| formula | space group | case | theory | remark | result |
|---|---|---|---|---|---|
| ZnHg$_{2}$Te$_{3}$ | Cc | - | DFT-HSE06 | - | shortest interatomic contact 2.667 Å |
| Pb$_{6}$AuNi$_{3}$ | C2/m | - | PBEsol+DMFT | - | theoretical electronic band gap 0.00 eV |
| Ba2AuAg3Sn4 | C222 | K substituting for Ba, 1 in 6 | DFT-r2SCAN | - | substitution energy 1.73 eV |
| Ag$_{3}$Au$_{4}$La$_{2}$ | - | film with its surfaces parallel to the (001) planes, about 7 Å thick (on the ordered crystal's own axes), with Pt for the outermost Au | vdW-DF3-opt1 | - | theoretical electronic band gap 0.00 eV |
| PtLaSb | P6$_{3}$mc | - | DFT (LDA) | - | electronic density of states near the Fermi level (within about 0.4 eV) 0.371 states/eV per atom |
| Pt$_{3}$Hf$_{2}$(0 0 1) slab | I4/mmm | 7.3 Å film | N12 | doubtful | electronic density of states near the Fermi level (within about 0.2 eV) 0.848 states/eV per atom |
| YMg$_{2}$Si$_{2}$ | P4/mmm | neutral vacancy on the yttrium sublattice, 30-atom cell, from the pure elements | vdW-DF3-opt2 | doubtful: it includes the strain energy of another functional's geometry | formation enthalpy 3.40 eV |
| La$_{8}$Ge$_{5}$Bi | I$\bar{4}$ | neutral vacancy on the germanium sublattice (site 1 of 2), 28-atom cell, from the pure elements | DFT-HSE06 | doubtful: it includes the strain energy of another functional's geometry | formation enthalpy 3.00 eV |